According to DFT-HSE06, AuGeP₂ (space group I-42d) has a density of states within about 0.4 eV of the Fermi level of 0.370 states/eV per atom.
According to r²SCAN+D3(BJ)-ATM, Na₂ZnPH (space group P2₁/m) has a formation energy of -0.4 eV/atom.
At the PET-OMat-S+D3(BJ) (machine-learned potential) level, As replacing Se (site 3 of 4) in Hf₃TiSe₈ (space group P-3m1) (site fraction 1/24) shows a substitution energy of 1.6 eV.
At the DFT-r2SCAN level, the (001) Ta₂MoO₆ surface (space group P4₂/mnm) (4.3 Å thick film) shows a work function of 3.3 eV.
According to DD-RSH-CAM, Rb2CaCdF6 (space group Fm-3m) has a calculated widest gap near the Fermi level of 11.36 eV and a calculated gap between filled and empty levels of 11.36 eV.
At the HSE12s level, WV₂IrO₈ (space group Imm2) shows a density of states within about 0.4 eV of the Fermi level of 0.000 states/eV per atom and a largest spin moment on one atom of 1.607 μB.
According to r²SCAN+SOC, the (101) MoPt surface (space group P4/mmm) (9.0 Å thick film) has a surface energy of 2.3 J/m2.
At the AM05 level, a neutral F vacancy defect (site 1 of 2) in post-perovskite sodium zinc fluoride (space group Cmcm) (30-site supercell) (remark: doubtful) shows a net spin moment of the cell of 0.926 μB.
At the DFT-r2SCAN level, Zn replacing Ga (5-fold site) in Ca₂Pt₄AgGa₃ (space group P-4m2) (site fraction 1/12) shows a density of states within about 0.4 eV of the Fermi level of 0.343 states/eV per atom.
At the SOGGA level, the (110) MnFe₂CoNi₂ surface (space group P4/mmm) (3.4 Å thick film) (remark: doubtful: it includes the strain energy of another functional's geometry) shows a surface energy of 2.8 J/m2.
At the DFT-PBEsol level, Al₃AsSb₂ (space group P6₃mc) (remark: doubtful: the gap is so narrow that the bands may be inverted) shows a hole mass (harmonic mean over directions) of 0.210 m_e.
According to DFT-HSE06, the (001) InGaAl₂O₆ surface (space group C2/c) (5.2 Å thick film) has an ionization potential of 7.7 eV.